Simulation summary

r²SCAN+rVV10 gives neutral antisite aluminum on the tin sublattice in Ti2AlSn (P4/mmm) (32-atom cell, from the pure elements) a defect formation enthalpy ΔH_f of -0.27 eV.
In the lab, MoC (Fm-3m) shows a = 4.28 Å (α, cubic) and a density of 9.15 g/cm³ (fcc). r2SCAN meta-GGA predicts that cubic molybdenum monocarbide has a cell parameter a of 4.365 Å, a ρ of 8.623 g/cm^3, an average distance from each atom to its closest neighbor of 2.182 Å and an average distance d_avg from Mo to the 6 nearest atoms of 2.182 Å.
r2SCAN meta-GGA predicts that Ga substituting for Ni (next to 4 Ni, 4 Pd and 4 Pt) in FePtPd2Ni4 (Pmmm) (1 in 16) (remark: doubtful) has a total spin magnetic moment of the cell of 28.25 μ_B.
DFT-LDA predicts that Ga substituting for Mg (site 1 of 4) in Mg9In2Al (P4/mmm) (1 in 36) has a substitutional energy of -0.13 eV.
MS1 predicts that a neutral copper vacancy defect (next to 4 Al, 7 Cu and 3 Ru) in Ru2Cu7Al3 (P3m1) (36-atom cell, from the pure elements) (remark: doubtful: it includes the strain energy of another functional's geometry) has a defect formation enthalpy ΔH_f of 0.48 eV.
SOGGA predicts that neutral antisite aluminum on the gallium sublattice (site 4 of 4) in ordered Ga0.8Al0.2As0.8Sb0.2 (R3m) (30-atom cell, from the pure elements) (remark: doubtful: it includes the strain energy of another functional's geometry) has a defect formation enthalpy ΔH_f of -0.12 eV.
PET-MAD-S 1.6 (machine-learned potential) predicts that Sn2Pb3Se5S (C2/m) (remark: doubtful: the cell and its end members may not have kept one structure) has a ΔE_mix vs. C2/m Sn5Se5S and C2/m Pb5Se5S of -31.55 meV/atom.
HSEsol predicts that a two-dimensional structure of HfTaSe2Te2 (P2/m) (2 layers) has a calculated energy gap of 0.00 eV.